DFT results

MACE-MPA-0 (machine-learned potential) run on BaSrCaWO6 [I-4, #82] (remark: doubtful: the cell and its end members may not have kept one structure) finished: excess enthalpy over a mechanical mixture of I4/m Ba2CaWO6 and I4/m Sr2CaWO6 = 7.354 meV atom⁻¹